DFT results

rutile TiO2 with 2 In for Ti and 1 W for Ti in 8 formula units, lowest arrangement found, stress-free, space group Imm2 by r²SCAN+rVV10 (remark: not checked against measurements) -> mean distance between titanium and its coordinating neighbours 1.933 Å, smallest nearest-neighbor distance around Ti 1.816 Å, ECN of Ti 5.3, maximum Ti displacement from the ideal position 0.27 Å, mean distance between tungsten and its coordinating neighbours 1.866 Å, smallest nearest-neighbor distance around W 1.795 Å
anatase TiO2:Ba,F (1 Ba replacing Ti, 2 F replacing O, 16-formula-unit cell), energetically most favorable arrangement found, stress-free cell (P-4m2) by r²SCAN+rVV10 (remark: not checked against measurements) -> mean distance between titanium and its coordinating neighbours 1.937 Å, ECN of Ti 5.7, mean distance between barium and its coordinating neighbours 2.522 Å, ECN of Ba 6